DFT results

At the optB86b-vdW on r2SCAN geometries level, Be dissolved in niobium monocarbide (NbC) (Fm-3m, no. 225) (chemical-potential range limited by precipitation of the pure elements or by vacancies forming spontaneously, without other compounds as competing phases) (remark: the same calculation in r2SCAN missed its lab check; this route is in doubt) shows an equilibrium activation energy for diffusion by the Nb vacancy mechanism, relative to its most stable site (Nb-rich limit) of 7.41 eV, an activation energy for C-vacancy-mediated diffusion at equilibrium under Nb-rich conditions, referenced to the most stable site of 2.47 eV, an activation energy for Nb-vacancy-mediated diffusion at equilibrium under C-rich conditions, referenced to the most stable site of 7.04 eV and an equilibrium activation energy for diffusion by the C vacancy mechanism, relative to its most stable site (C-rich limit) of 2.60 eV.